Computed values

According to r2SCAN, Li2B2S7 (space group No. 15) has an electron effective mass m_n* (density of states) of 2.2 m_0, a CB effective density of states at 300 K of 8.3e+19 per cm³, a gap to the next-higher conduction band of 0.23 eV, a hole effective mass of 2.3 m_0, a m*_DOS,h of 3.3 m_0 and a hole effective density of states (Nv) at 300 K of 1.5e+20 per cm³. According to r2SCAN, platinum silver boride (Pt2AgB) (space group No. 63) has a ρλ product along the least favorable axis of 28.1 ×10⁻¹⁶ Ω m². According to HSE06, thallium erbium scandium telluride (Tl3ErSc2Te6) (space group No. 12) (remark: 4f levels left out) has a theoretical minimum direct band gap of 1.16 eV. According to r2SCAN, Ti4Zn5Al2 intermetallic (space group No. 10) has a logarithmic volume derivative of the magnetic moment of 1.41 and a modulus of hydrostatic compression of 106 GPa. According to r2SCAN, SrMgIn2Ga2 intermetallic (space group No. 164) has a principal EFG component V_zz at the Sr site of -1.01 ×10²¹ V/m², an EFG asymmetry (Sr) of 0.00, a Sr NQCC (absolute value) of 7.41 MHz, a highest NQR transition frequency for Sr of 1.24 MHz, a principal EFG component V_zz at the Mg site of 0.08 ×10²¹ V/m² and an EFG asymmetry (Mg) of 0.00. At the r2SCAN level, hexagonal Tb(OH)3 shows a H NQCC (absolute value) of 0.312 MHz and a highest NQR transition frequency for H of 0.235 MHz. At the r2SCAN level, Sc3MgAg4 intermetallic (space group No. 123) shows a R(450 nm) of 45 %, a R(550 nm) of 45 %, a R(633 nm) of 52 % and a R(650 nm) of 53 %. According to r2SCAN, lanthanum silver sulfide (LaAg5S4) (space group No. 12) has an electron effective mass m_n* (density of states) of 0.16 m_0, a CB effective density of states at 300 K of 1.6e+18 per cm³, a gap to the next-higher conduction band of 1.89 eV, a hole effective mass of 0.86 m_0, a m*_DOS,h of 1.9 m_0 and a hole effective density of states (Nv) at 300 K of 6.7e+19 per cm³.